Simulation summary

HfSiO4 (I41/amd, #141), F dopant on an O site neighboring a P dopant on a Si site, charge -1, spin 1/2, about C1 symmetry, nucleus: F with 2 Hf at 2.06 to 2.21 Å and 1 O at 2.36 Å, part of the defect, 2.65 Å from the atom with the most spin
functional: HSE06
remark: this charge is never the stable one; in a test radical the isotropic part was over 25% off the all-electron value
isotropic part of the fluorine-19 hyperfine coupling: 185 MHz
¹⁹F dipolar hyperfine coupling T (A∥ = A_iso + 2T): 18.4 MHz

monoclinic HfO2(001) between Ti3AlC(001) electrodes, O atom (bonded to 1 Si at 1.67 Å and 2 Hf at 2.13 to 2.24 Å; bonded to the added Si; 4.4 Å into the monoclinic HfO2(001) from the electrode's outer plane) at Si on Hf's site (2.9 Å into the monoclinic HfO2(001) from the electrode's outer plane) in a stack
functional: r²SCAN ΔSCF
remark: atoms' shifts narrowly missed their lab check; one small model of the interface; the stack's own moments are left out; the oxide's binding energies are probably too high
O 1s BE (vs. EF, calibrated to one measured line): 532.65 eV

free-standing (111) slab of polar orthorhombic (Pca21) ZrO2 with 5 cation layers, polar direction c, surface excess of 1 O per 46 Å² on each side, as peroxo species
functional: r²SCAN on r²SCAN+rVV10 geometries
remark: not checked against measurements; includes the effect of the field from its faces' net charge; it may have no barrier to the lower form; only metastable
adsorption energy per O atom as peroxide, relative to the bare film and O2 (negative if favorable): 0.196 eV

wurtzite GaN, Mg dopant on a Ga site neighboring a Mn dopant on a Ga site, charge +1, spin 1, about Cs symmetry, nucleus: Ga with 4 N at 1.93 to 2.05 Å, 3.19 Å from the atom with the most spin
functional: HSE06
remark: the isotropic part lacks core polarization
⁶⁹Ga isotropic hyperfine coupling: 25.4 MHz
anisotropic part (A∥ − a_iso)/2 of the ⁶⁹Ga hyperfine interaction: 1.56 MHz

Hf (P63/mmc, #194), Rh on a lattice site
functional: r2SCAN
magnetic moment on the Rh atom: 0 μB
trace of the relaxation volume tensor: -8.0 Å³
closest Rh-Hf contact: 2.64 angstrom

hydroxylated α-Al2O3(0001) surface with 15.3 bridging OH groups per nm², band of the O-H stretch of hydrogen-bonded OH bonded to two Al and Hf (one mode per cell) at the reacting site after the step O-H* + O-Hf(OH)3* → (O)2Hf(OH)2* + H2O (earlier: HfCl4 binds at O-H and loses Cl as HCl, then H2O replaces the grafted group's Cl with OH, releasing HCl (three times)), cell area 1.4 nm²
functional: PBEsol
remark: the product may have lower forms
average length of the bonds undergoing the stretching vibration: 0.996 angstrom

polar orthorhombic (Pca21) Hf0.5Zr0.5O2 with Al on 6.25% of the cation sites and H on 3.12% of the anion sites, stress-free, one quasi-random Hf15Zr15Al2O62H2 cell
functional: r²SCAN+rVV10
O effective coordination number: 3.3
mean bond length around O: 2.113 angstrom
H effective coordination number: 2.7
mean bond length around H: 2.063 angstrom

the reaction CH3CHC* → CH2CHC* + H* on Si/Ti-terminated C54-TiSi2(131) (axes a < b < c)
functional: rev-vdW-DF2
d(C–H) at the transition state for the bond being cleaved: 1.62 angstrom
TS imaginary mode frequency with a frozen slab (absolute value): 798 1/cm
net charge on the adsorbate at the saddle point (Bader partitioning): -1.72 e
E_ZPE(TS) − E_ZPE(IS): -0.15 eV

nickel silicide NiSi2 (Fm-3m, #225), N in an interstitial position, lowest-energy site, N coordinated by 2 Si and 1 Ni, N from NH3 with H2 as by-product
functional: r2SCAN
remark: not checked against measurements
E_sol (no ZPE): 2.53 eV
zero-point-corrected energy of solution ΔE_sol: 2.12 eV

bare ZrN(100), ordered monolayer of the thiol C8H18S (R-SH → RS* + ½ H2, R = octyl), 4.77 molecules per nm², 1 per cell
functional: optB88-vdW on rev-vdW-DF2 geometries
remark: this kind of calculation missed its lab check; such changes were mostly too negative; noisy by about 0.05 eV
work-function modification Δϕ due to the coating: 0.94 eV

antiparallel (AP) GaSe-type AlSe on SnS2, stacked AbC BaaB from bottom to top, stacking written from the bottom layer up, anion sites capitalized, lattice mismatch fully accommodated by strain
functional: optB86b-vdW
remark: not checked against measurements; sensitive to the choice of valence shells
energy relative to AbC AccA stacking: 6.87 meV per unit cell
spacing of the atomic planes bounding the van der Waals gap: 3.134 angstrom

clean (101) facet of anatase-phase TiO2, ordered monolayer of the thiol C6H5F9S (R-SH → RS* + H*, R = 1H,1H,2H,2H-perfluorohexyl, H* on a surface anion), grafting density 2.07 molecules/nm², 2 per simulation cell
functional: rev-vdW-DF2
remark: this kind of calculation missed its lab check; such changes were mostly too negative; protons moved, so the layer isn't quite the equation's product
ΔΦ (vacuum level shift, no band bending): -0.73 eV

N vacancy near the interface of Al0.5Ga0.5N strained in-plane to the GaN(0001) lattice, 6.2-Å depth in GaN relative to interface 2, (000-1) (N-polar) GaN face adjoining Al0.5Ga0.5N, bonded to 4 Ga atoms
functional: HSE06
remark: one site in one model; this method missed its lab check
isotropic Ga-69 hyperfine coupling constant of the atom with the largest spin density, charge state +2: 72.8 MHz

Si2Cl6 adsorbed on Si-terminated CoSi2(111) precovered with 2.7 (EtCp) per nm², 1.49 nm² cell
functional: rev-vdW-DF2
net atoms-in-molecules (AIM) charge of the adsorbate: -0.01 e
adsorbate-induced work function change: 0.05 eV
highest-frequency harmonic mode of the adsorbate: 594 1/cm

missing O atom near the interface of amorphous Al2O3 with amorphous InGaZnO4, d_int = 0.4 Å (in a-Al2O3, from interface #2)
functional: HSE06
remark: one site in one model; one charge is only metastable; the defect moves or rebonds away from this site; an unsure charge correction; a lower structure may be missing; this method missed its lab check
Et − Ev (+2/+1), a-InGaZnO4: 5.28 eV

H_i near SiO2/4H-SiC on the polar (0001) and (0001̄) faces (model 3), 2.3 Å into the 4H-SiC from interface 2, the C face, (000-1), of 4H-SiC against SiO2, bonded to 1 C at charge +1, bonded to 3 Si at charge -1
functional: HISS
remark: one site in one model; a metastable level in HSE06; its depth differs with its charge; the same calculation in HSE06 missed its lab check
defect level (0/-1) above EV of 4H-SiC: 1.90 eV